Formula & Space group & expt. & Theory & Energy of formation [eV per atom] \\
\hline
BeH$_3$BO$_4$ & #1 & - & r²SCAN+rVV10 & -1.91 \\
K$_3$Fe$_5$O$_{10}$ (potassium iron oxide) & #8 & - & r2SCAN meta-GGA & -1.63 \\
α-AlH$_3$ & - & formation enthalpy -11 kJ/mol, or -0.0285 eV/atom & HSE06 hybrid DFT & -0.04 \\
Tl$_2$PtBrCl$_3$ & #38 & - & r²SCAN+rVV10 & -0.90 \\
K$_2$PbSnTe$_4$ (potassium lead tin telluride) & #121 & - & r2SCAN meta-GGA & -0.75 \\
Mg2ScNbO6 & R3 & - & r²SCANh & -3.22 \\
hexagonal Na$_3$P & - & formation enthalpy -32 kcal/mol (Na3As type) & HSE06 hybrid DFT & -0.39 \\
ZrSiH & #63 & - & DFT (PBE) & -0.52 \\
Na2MnO2 & Immm & - & r²SCANh & -1.69 \\
K$_2$MnPoO$_6$ & #225 & - & PBE+U & -1.38 \\
Rb$_2$Ba$_2$BiI$_3$ (rubidium barium bismuth iodide) & #166 & - & r²SCAN+rVV10 & -1.65 \\
K$_3$TiS$_4$ (potassium titanium sulfide) & #114 & - & r²SCAN+rVV10 & -1.33 \\
LiAlTe2 & I-42d & - & DFT-LDA & -0.69 \\
LaB$_2$O$_4$Cl & #2 & - & DFT (PBEsol) & -2.77 \\
Cs$_2$InGaCl$_6$ (cesium indium gallium chloride) & #225 & - & r²SCAN+rVV10 & -1.76 \\
La$_3$Y$_3$FeSb$_2$ (lanthanum yttrium iron antimonide) & #189 & - & r2SCAN meta-GGA & -0.69 \\
KHg(CN)2I & Cmcm & - & r²SCAN+rVV10 & -0.13 \\
LaEuO$_2$S & #156 & - & r2SCAN meta-GGA & -3.13 \\
Mn$_7$F$_{18}$ (manganese fluoride) & #148 & - & r²SCAN+U+rVV10 & -2.80 \\
CrMoF$_6$ (chromium molybdenum fluoride) & #14 & - & r²SCAN+U & -2.91 \\
PaMo6S8 & R-3 & - & r2SCAN meta-GGA & -1.02 \\
TiVB3 & Pmma & - & r2SCAN meta-GGA & -1.02 \\
LuB$_2$C$_4$ & #51 & - & r2SCAN meta-GGA & -0.27 \\
Cr$_2$VF$_6$ (chromium vanadium fluoride) & #5 & - & PBE+U & -2.86 \\